CsRbPdSe₂ in Imm2, neutral point defect V_Rb, 35-atom cell by DFT-r2SCAN → mean outward shift of the defect site's first shell of neighbours -0.029 Å, largest shift of a host atom 0.454 Å
LaOs₄As₁₂ in Im-3, neutral point defect As_Os, 34-atom cell by DFT-r2SCAN → mean outward shift of the defect site's first shell of neighbours 0.150 Å, largest shift of a host atom 0.156 Å
TiSnPt₂S₈ in P2/m, neutral point defect S_Pt (site 2 of 2), 24-atom cell by r²SCAN+rVV10 → mean outward shift of the defect site's first shell of neighbours 0.058 Å, largest shift of a host atom 0.065 Å
ScInGa₂O₆ in Cm, neutral point defect V_Ga (4-fold site), 30-atom cell by DFT-HSE06 → mean outward shift of the defect site's first shell of neighbours 0.252 Å, largest shift of a host atom 0.965 Å
Hf₂S₃ in R-3, neutral point defect V_Hf (site 1 of 3), 30-atom cell by DFT-r2SCAN → mean outward shift of the defect site's first shell of neighbours 0.036 Å, largest shift of a host atom 0.107 Å
In₇GaAs₅Sb₃ in R3m, neutral point defect Ga_In (site 1 of 7), 48-atom cell by DFT-r2SCAN → mean outward shift of the defect site's first shell of neighbours -0.138 Å, largest shift of a host atom 0.156 Å
Hf₂VS₃Se₃ in P1, neutral point defect v_Hf (next to 3 S and 3 Se), 36-atom cell by rVV10 → mean outward shift of the defect site's first shell of neighbours 0.018 Å, largest shift of a host atom 0.403 Å
BaSrMg₂Si₂ in P4mm, neutral point defect Mg_Ba, 24-atom cell by DFT-r2SCAN → mean outward shift of the defect site's first shell of neighbours -0.026 Å, largest shift of a host atom 0.132 Å
NaPdPS₄ in Fmmm, neutral point defect P_S, 28-atom cell by DFT-r2SCAN → mean outward shift of the defect site's first shell of neighbours 0.017 Å, largest shift of a host atom 0.165 Å
Au2Cu3Zn3 in Pmmm, neutral Zn-on-Au antisite, 32-atom cell by DFT-r2SCAN → mean outward shift of the defect site's first shell of neighbours -0.039 Å, largest shift of a host atom 0.056 Å
isokite (CaMgPO₄F), neutral point defect Ca_Mg, 32-atom cell by DFT-r2SCAN → mean outward shift of the defect site's first shell of neighbours 0.167 Å, largest shift of a host atom 0.249 Å
In4Ga2P5As in Pm, neutral In vacancy (site 2 of 4), 24-atom cell by DFT-r2SCAN → mean outward shift of the defect site's first shell of neighbours -0.436 Å, largest shift of a host atom 0.777 Å
Sc₄Pd₂NiZn in R-3m, neutral point defect Sc_Zn, 32-atom cell by DFT-r2SCAN → mean outward shift of the defect site's first shell of neighbours 0.007 Å, largest shift of a host atom 0.121 Å
La₂YGaN in P4/mmm, neutral point defect V_La, 30-atom cell by DFT-r2SCAN → mean outward shift of the defect site's first shell of neighbours 0.063 Å, largest shift of a host atom 0.438 Å
V₆PdAl in Pm-3, neutral point defect v_Pd, 32-atom cell by DFT-r2SCAN → mean outward shift of the defect site's first shell of neighbours -0.059 Å, largest shift of a host atom 0.074 Å
TaNbMoP₃ in Cm, neutral point defect V_P (next to 2 Mo, 1 Nb and 3 Ta), 36-atom cell by DFT-r2SCAN → mean outward shift of the defect site's first shell of neighbours 0.011 Å, largest shift of a host atom 0.080 Å